We ran r2SCAN on MgHfTe₂ in P6₃/mmc and found that its theoretical band gap is 0.0 eV. We ran vdW-DF-C09 on Ca₂ZnSn₂ in C2/m and found that its theoretical band gap is 0.0 eV. When Li4Bi2Al2Se3S5 in P1 is calculated with ωB97X, the theoretical band gap is 6.1 eV. When RbLiCuAs in P21/m (+3% biaxial strain in the (001) plane) is calculated with HSE06, the theoretical band gap is 1.2 eV. We ran vdW-DF-C09 on InSb₃S₂Te₄ in Pm (+1% biaxial strain in the (001) plane) and found that its theoretical band gap is 0.3 eV. We ran TM on Y₄Rh₂Co₂BC in I4/mmm (-1.5% uniaxial strain along [001]) and found that its theoretical band gap is 0.0 eV. We ran r2SCAN on K₄IrS₄ in C2/m (remark: not the ground state) and found that its theoretical band gap is 0.0 eV. We ran TASK on TiPt₂S₆ in R3̄ (at 1.5 GPa) and found that its theoretical band gap is 1.1 eV. When WAs in I4₁md is calculated with r2SCAN, the theoretical band gap is 0.0 eV. When Ru₃Ni₅ in Cmmm is calculated with PBEsol+DMFT, the theoretical band gap is 0.0 eV. We ran PBEsol on Y6Au4AlGa in Fmmm and found that its theoretical band gap is 0.0 eV. We ran PBEsol on MgLa₂SnO₆ in R3̄ and found that its theoretical band gap is 4.2 eV. We ran LDA (VWN) on PdNi₂Sn in P4/mmm and found that its theoretical band gap is 0.0 eV. When La₈W₂Te₄SeS in C2/m is calculated with PBEsol, the theoretical band gap is 0.0 eV. When Zr₆CBi in R3̄ is calculated with AM05, the theoretical band gap is 0.0 eV. When KMnBr₆ in R3̄ is calculated with PBEsol, the theoretical band gap is 0.0 eV. As measured, unstrained TiS2 (P-3m1) has a band gap of 0.2 eV (approximate, degenerate semiconductor). When 1T-TiS₂ in P3̄m1 (-1% uniaxial strain along [0001]) is calculated with sX-LDA, the theoretical band gap is 0.4 eV. We ran HSE06 on Mg2CdPbSeTe3 in Pm and found that its theoretical band gap is 1.8 eV. When CS₂ in Pbcn is calculated with HSE06+D3, the theoretical band gap is 4.1 eV. We ran PBEsol on GeSnSTe in R3m (+5.4% shear strain between [11-20] and [0001]) (remark: doubtful: the gap is so narrow that the bands may be crossed or inverted) and found that its theoretical band gap is 0.1 eV. In the lab, unstrained BP (adamantine, F-43m) shows a band gap of 2.0 eV (300 K). When wurtzite BP in P63mc (+2.25% shear strain between [1-100] and [11-20]) is calculated with r2SCAN, the theoretical band gap is 1.0 eV. We ran r2SCAN on Cu6Hf2TaAs6 in P-31m (+3% biaxial strain in the (11-20) plane) and found that its theoretical band gap is 0.0 eV. When CrFe5Cu2 in I4/mmm is calculated with PBEsol (remark: doubtful), the theoretical band gap is 0.0 eV. When LaZrCo2Ge2 in P-3m1 is calculated with vdW-DF2, the theoretical band gap is 0.0 eV.